Calculated properties

Q: What does AM05 give for Hf4ZrTi2IrSi8 (Pm) (remark: doubtful: it includes the strain energy of another functional's geometry)?
A: The energy of mixing from Hf4Ti3IrSi8 and Hf4Zr3IrSi8 in the Pm structure is -0.614 meV/atom.

Task: estimate the r2SCAN+SOC result for Hf4Zr2TiIrSi8 (Pm) (remark: doubtful: it includes the strain energy of another functional's geometry).
Answer: energy of mixing from Hf4Ti3IrSi8 and Hf4Zr3IrSi8 in the Pm structure 8.452 meV/atom